First-principles data

| Crystal | Symmetry | Theory | Remark | Formation energy from the elements [eV atom⁻¹] |
|---|---|---|---|---|
| trigonal TaSiC2 | P3m1 | DFT (PBE) | - | 0.0 |
| orthorhombic Ni2GeO4F2 | Pnma | vdW-DF-C09 | doubtful: it includes the strain energy of another functional's geometry | -1.4 |